Calculated properties

1. PbTe2 (#140), (100) surface, 13.8 Å film: HSE06 (remark: doubtful: it includes the strain energy of another functional's geometry) surface formation energy 0.25 J m⁻²
2. Ag4TiSc (#123), (110) surface, 9.7 Å film: HSE12 (remark: doubtful: it includes the strain energy of another functional's geometry) surface formation energy 1.12 J m⁻²
3. Cu2Ni (#164), (10-11) surface, 10.2 Å film: r2SCAN surface formation energy 1.82 J m⁻²
4. TaHf2C2N (#156), (11-20) surface, 6.4 Å film: MACE-MPA-0 (machine-learned potential) surface formation energy 2.77 J m⁻²
5. Ni5Co4 (#139), (001) surface, 3.5 Å film: r²SCAN+rVV10 (remark: doubtful: it includes the strain energy of another functional's geometry) surface formation energy 2.74 J m⁻²
6. AgAuSc (#129), (100) surface, 5.3 Å film: optB88-vdW (remark: doubtful: it includes the strain energy of another functional's geometry) surface formation energy 1.69 J m⁻²
7. Y3NdS6 (#11), (001) surface, 10.6 Å film: PBEsol surface formation energy 0.95 J m⁻²
8. MoCrCN (#156), (11-20) surface, 4.2 Å film: PET-OMat-S (machine-learned potential) surface formation energy 2.36 J m⁻²
9. Zn2Ni6N (#225), (111) surface, 8.3 Å film: PET-OMat-S (machine-learned potential) surface formation energy 1.67 J m⁻²
10. corundum-type V2O3 (R-3c), (11-20) surface, 9.5 Å film: PET-OMat-S (machine-learned potential) surface formation energy 1.40 J m⁻²
11. Ti2TaW2Mo4 (C2/m), (100) surface, 12.7 Å film: GAM (remark: doubtful: it includes the strain energy of another functional's geometry) surface formation energy 3.67 J m⁻²
12. Ni2Si (#129), (100) surface, 15.3 Å film: MACE-MPA-0 (machine-learned potential) surface formation energy 1.84 J m⁻²
13. PbBrI (#62), (100) surface, 8.7 Å film: PBEsol surface formation energy 0.13 J m⁻²
14. AgPd4O8 (#12), (110) surface, 5.2 Å film: r²SCAN+rVV10 (remark: doubtful: it includes the strain energy of another functional's geometry) surface formation energy 1.24 J m⁻²
15. In2La6N (#225), (111) surface, 11.6 Å film: PET-OMat-S (machine-learned potential) surface formation energy 0.54 J m⁻²
16. La2Ni2Ga (P4/mbm), (100) surface, 3.6 Å film: HSE06 (remark: doubtful: it includes the strain energy of another functional's geometry) surface formation energy 1.00 J m⁻²
17. AlRhCa2 (#160), (11-20) surface, 4.2 Å film: PET-OMAD-S (machine-learned potential) surface formation energy 0.76 J m⁻²
18. La2PTe (#160), (11-20) surface, 12.7 Å film: r²SCAN+SOC (remark: doubtful: it includes the strain energy of another functional's geometry) surface formation energy 0.97 J m⁻²
19. ZrTiPd (P4/nmm), (001) surface, 10.5 Å film: r²SCAN+rVV10 (remark: doubtful: it includes the strain energy of another functional's geometry) surface formation energy 2.63 J m⁻²
20. SnHf4C2Se (#187), (11-20) surface, 5.0 Å film: HSE06 (remark: doubtful: it includes the strain energy of another functional's geometry) surface formation energy 2.19 J m⁻²
21. RuNb7 (#139), (100) surface, 9.1 Å film: HSE06 (remark: doubtful: it includes the strain energy of another functional's geometry) surface formation energy 2.48 J m⁻²
22. PdSc3Ge3 (#12), (001) surface, 12.3 Å film: PBEsol surface formation energy 1.51 J m⁻²
23. Ag3InSn2 (Cmcm), (010) surface, 12.8 Å film: HSEsol (remark: doubtful: it includes the strain energy of another functional's geometry) surface formation energy 0.87 J m⁻²
24. MgZn2F6 (P-31m), (10-10) surface, 17.7 Å film: vdW-DF3-opt2 (remark: doubtful: it includes the strain energy of another functional's geometry) surface formation energy 0.82 J m⁻²